Calculated properties

formula; symmetry; system; method; result
HgTaF7; Cmcm; -; HSE; calculated minimum direct energy gap 5.55 eV
trigonal Re₃ThW₃Zr₂; P3̄m1; -; r²SCAN; "ρ 14.99 g/cm³; E_compound − E_competing phases 98 meV/atom; E_coh per atom 7.23 eV/atom; density of states at the Fermi level 0.69 per eV per atom"
trigonal Bi₂CNb₂; P3̄m1; -; r²SCAN; E_f -0.32 eV/atom
orthorhombic AcGaGe; Imma; -; r²SCAN; "ρ 7.93 g/cm³; E_compound − E_competing phases 8 meV/atom; E_coh per atom 4.19 eV/atom; density of states at the Fermi level 0.25 per eV per atom"
NC-Si-Si-Cl surface dimer (ε = +1%); -; -; Quantum ESPRESSO (PBE, equivalent core); Si 2p binding energy shift of the right atom 0.70 eV
orthorhombic B₂Os₂Y; Fddd; -; GGA-PBEsol; cell volume per atom 14.3 Å³/atom
diamond (111) with mixed Cl/F/H termination (1/3 ML each) under +2% strain; -; -; GGA-PBEsol; ΔE of the grafting reaction 0.819 eV per site
hexagonal BiCuTe₂; P6₃mc; -; r²SCAN+rVV10; "bulk modulus B 56 GPa; modulus of elasticity in shear 21 GPa; E-modulus 56 GPa"
orthorhombic NpSn₂; Cmmm; -; r²SCAN; E_f -0.43 eV/atom
tetragonal Pb₂PtRbRh; I4̄m2; -; GGA-PBE; net spin moment 0.00 μB/atom
cubic barium lutetium tantalate; Fm3̄m; neutral point defect V_O, oxygen chemical potential at its upper limit; r²SCAN; E_f 6.93 eV
GaIn₃As₄; -; -; GGA-PBEsol; formation energy relative to the binaries 13.2 meV/atom